Computed values

r²SCAN predicts that LaRhAgGa2 (P4/nmm) has a permittivity at 633 nm (ε1) of -7.1 and a permittivity at 633 nm (ε2) of 16.
r²SCAN gives TaRuSi (P-62m) a permittivity at 633 nm (ε1) of 12 and a permittivity at 633 nm (ε2) of 28.
r²SCAN gives MgPd5Au2 (I4/mmm) a permittivity at 633 nm (ε1) of -9.9 and a permittivity at 633 nm (ε2) of 15.
r²SCAN predicts that LaCoAl6 (P4/mmm) has a permittivity at 633 nm (ε1) of 2.8 and a permittivity at 633 nm (ε2) of 24.
r²SCAN predicts that CuInSn (C2/m) has a permittivity at 633 nm (ε1) of -32 and a permittivity at 633 nm (ε2) of 24.
r²SCAN predicts that RuIrGa2 (P4/mmm) has a permittivity at 633 nm (ε1) of 5.2 and a permittivity at 633 nm (ε2) of 9.5.
r2SCAN+rVV10 predicts that BaSrIr2Si2 (P4mm) has a permittivity at 633 nm (ε1) of 0.59 and a permittivity at 633 nm (ε2) of 10.
r²SCAN predicts that La3Cu7Si4 (C2/m) has a permittivity at 633 nm (ε1) of 2.2 and a permittivity at 633 nm (ε2) of 19.